DFT results

1. formation of cyclo[CH2CH2CH2CHCHCH]* and H* from cyclo[CH2CH2CH2CH2CHCH]* on the Ti5Si3(0001) facet with Si/Ti termination: rev-vdW-DF2 (remark: this method missed its lab check; the program warned about an electronic state) activation barrier relative to the adsorbed reactant 0.59 eV, transition-state energy relative to the gas-phase reactant -1.30 eV
2. NiCl2* dissociation to NiCl* and Cl* on the Ni/Si-terminated NiSi(111) surface at a preadsorbed I coverage of 5.2 nm⁻², 1.16 nm² cell: optB88-vdW//rev-vdW-DF2 (remark: the same calculation in rev-vdW-DF2 missed its lab check on clean surfaces' barriers; the layer rearranges into a higher form than its reference, and a lower one may exist; it may split as it lands; the barrier may be too high, as the path starts above the reactants' lowest state; the saddle has no imaginary mode on a rigid slab; the saddle is mainly another motion than the bond's breaking) activation barrier relative to the adsorbed reactant 0.44 eV
3. N2H4(ads) → NH2NH(ads) + H(ads) on chd-precovered (1.3 nm⁻²) Ru(0001), 1.59 nm² cell, chd: 1,3-cyclohexadiene: RPBE//rev-vdW-DF2 (remark: the search may have missed a lower arrangement of the layer) activation barrier relative to the adsorbed reactant 0.88 eV, reverse activation barrier from the separately adsorbed products 1.58 eV
4. dissociation of adsorbed CCHCHC into adsorbed CHCHC and adsorbed carbon on the Si-terminated hexagonal MoSi2(10-11) surface: rev-vdW-DF2 (remark: this method missed its lab check) activation barrier relative to the adsorbed reactant 1.40 eV
5. H2O* → OH* + H* on Mo(321) precovered with 9.0 CO/nm², 1.11 nm² cell: r²SCAN+rVV10//rev-vdW-DF2 (remark: the same calculation in rev-vdW-DF2 missed its lab check on clean surfaces' barriers; the layer rearranges into a higher form than its reference, and a lower one may exist; the layer has a lower arrangement that the search missed; the search may have missed a lower arrangement of the layer) activation barrier relative to the adsorbed reactant 1.12 eV
6. reaction Ir(EtCp)(cod)* → Ir(cyclo[CCH2CH2CHCHCH2CH2CH])(EtCp)* + H* on Ir(211) precovered with 7.7 NH per nm², 1.82 nm² cell, cod: 1,5-cyclooctadiene: optB88-vdW//rev-vdW-DF2 (remark: the same calculation in rev-vdW-DF2 missed its lab check on clean surfaces' barriers; an adsorbed state may be short-lived) activation barrier relative to the adsorbed reactant 1.04 eV
7. the reaction CH2NH2* → CH2NH* + H* on Al-terminated D023-ZrAl3(110): rev-vdW-DF2 (remark: this method missed its lab check) activation barrier relative to the adsorbed reactant 1.39 eV
8. dissociation of adsorbed Co(CH2CHCH2)(CO)3 into adsorbed Co(CH2CHCH2)(CO)2 and CO on the Si-terminated CoSi2(111) surface precovered with 16.1 silicon atoms per nm², 1.49 nm² cell: optB88-vdW//rev-vdW-DF2 (remark: the same calculation in rev-vdW-DF2 missed its lab check on clean surfaces' barriers; the barrier may be too high, as the path starts above the reactants' lowest state; only an estimate, as no saddle converged) activation barrier relative to the adsorbed reactant 0.84 eV, transition-state energy relative to the gas-phase reactant -0.21 eV